Simulation summary

crystal & symmetry & case & theory & remark & result \\
\hline
Cu$_{2}$F$_{2}$H$_{3}$KO$_{8}$P$_{2}$ & C2/m, no. 12 & neutral oxygen vacancy defect (Vac$_{O}$) (site 3 of 3), 36-atom cell & MS-B86bl & - & net spin magnetic moment per cell 4 μB; largest atomic spin magnetic moment 0.738 μB \\
huntite (C$_{4}$CaMg$_{3}$O$_{12}$) & - & oxygen-site phosphorus (P$_{O}$) (site 2 of 3), 1 in 24 & DFT (LDA) & - & net spin magnetic moment per cell 1 μB; largest atomic spin magnetic moment 0.355 μB \\
Fe5Al8 & I-43m & Os substituting for Fe (13-fold site), 1 in 10 & AM05 & doubtful & net spin magnetic moment per cell 14.34 μB \\
TiIrZnGa & F-43m & Sn substituting for Ga, 1 in 8 & DFT (LDA) & doubtful & net spin magnetic moment per cell 0.153 μB; largest atomic spin magnetic moment 0.011 μB \\
HgK$_{2}$Se$_{4}$Sn & I$\bar{4}$2m, no. 121 & mercury-site gold (Au$_{Hg}$), 1 in 4 & mBEEF & - & net spin magnetic moment per cell 0.999 μB; largest atomic spin magnetic moment 0.238 μB \\
F$_{4}$Fr$_{5}$H & I4/m, no. 87 & neutral fluorine vacancy defect (Vac$_{F}$), 30-atom cell & DFT (PBEsol) & - & net spin magnetic moment per cell 1 μB; largest atomic spin magnetic moment 0.020 μB \\
MnPd$_{14}$Ti & P4/mmm, no. 123 & neutral carbon at an interstitial site (C$_{i}$), 32-atom cell & DFT (PBEsol) & doubtful & net spin magnetic moment per cell 8.752 μB \\
GeO$_{6}$ScTa & P4$_{2}$nm, no. 102 & scandium-site lead (Pb$_{Sc}$), 1 in 4 & DFT (PBEsol) & doubtful & net spin magnetic moment per cell 0.500 μB; largest atomic spin magnetic moment 0.095 μB \\
InN & F-43m & Pt substituting for In, 1 in 27 & DFT (LDA) & doubtful & net spin magnetic moment per cell 1 μB; largest atomic spin magnetic moment 0.446 μB \\
SrTiSi2O7 & Cmcm & Fe substituting for Ti, 1 in 4 & r2SCAN+rVV10 & - & net spin magnetic moment per cell 4 μB; largest atomic spin magnetic moment 2.977 μB \\
HfS$_{2}$Se$_{2}$Sn & P$\bar{3}$m1, no. 164 & tin-site bismuth (Bi$_{Sn}$), 1 in 4 & DFT (LDA) & doubtful & net spin magnetic moment per cell 0.350 μB; largest atomic spin magnetic moment 0.038 μB \\
rhombohedral cadmium metastannate & - & neutral cadmium vacancy defect (Vac$_{Cd}$), 40-atom cell & DFT (PBEsol) & - & net spin magnetic moment per cell 2 μB; largest atomic spin magnetic moment 0.159 μB \\
intermetallic Ta$_2$CrFe & Fm$\bar{3}$m & neutral Ta vacancy (VTa), 32-atom cell & DFT (PBEsol) & doubtful & net spin magnetic moment per cell 0.718 μB \\
AsBaO$_{6}$V & P312, no. 149 & neutral lithium at an interstitial site (Li$_{i}$), 27-atom cell & mBJ & - & net spin magnetic moment per cell 1 μB; largest atomic spin magnetic moment 0.325 μB \\
Cd$_{3}$MgTe$_{4}$ & Pm, no. 6 & cadmium-site indium (In$_{Cd}$) (site 3 of 3), 1 in 12 & DFT (PBEsol) & doubtful & net spin magnetic moment per cell 0.487 μB; largest atomic spin magnetic moment 0.109 μB \\
ScAgCr2O8 & I-4m2 & Nb substituting for Cr (site 2 of 2), 1 in 6 & DFT (r2SCAN) & - & net spin magnetic moment per cell 1 μB; largest atomic spin magnetic moment 0.283 μB \\